First-principles data

CCHCHCHCHO* + O* → CCHCHCHCO* + OH* on Ni(111) by harmonic transition-state theory on RPBE//rev-vdW-DF2 -> log10(k_f/s⁻¹) at 200 °C, per site at unit coverages -0.8, log10(k_f/s⁻¹) at 300 °C, per site at unit coverages 1.7, log10(k_f/s⁻¹) at 400 °C, per site at unit coverages 3.5, log10(k_rev/s⁻¹) at 300 °C, per site at unit coverages -0.2
gaseous Hf(NMe2)(OH), name: (dimethylamido)(hydroxo)hafnium by B2GP-PLYP-D3(BJ)//ωB97X-D3(BJ) (remark: not checked against measurements) -> vertical IE 6.33 eV, AIE 6.02 eV, adiabatic electron affinity EA_ad 0.06 eV, E(neutral) − E(anion) at the anion's equilibrium geometry 0.28 eV
hydrogen-passivated Si(100)-2×1 surface with one hydrogen atom on each dimer atom, etch step (*Si)2(*SiH)SiF + HF(g) + H2O(g) → (*Si)(*SiH)SiF2 + *SiH + H2O(g) (HF breaking the Si-Si back bond, with H2O as the proton's relay; biaxially strained by +2%), A_cell = 1.23 nm² by r2SCAN+rVV10 (remark: the saddle covers only part of the step) -> ΔZPE‡ (relative to the adsorbed state) -0.04 eV, zero-point vibrational energy (ZPVE) contribution to the transition state energy relative to isolated reactants 0.12 eV
hexagonal GeO2, nearest-neighbor Va(O)–H(i) pair, charge +1, atom: Ge with 3 O at 1.74 to 1.95 Å and 1 Ge at 2.50 Å, 1.3 Å from the defect by r2SCAN (remark: the vacancy's electrons may be shared out unevenly) -> ground-state Bader charge of Ge 1.79 e, shift in the QTAIM atomic charge of Ge from its value in the defect-free crystal -0.73 e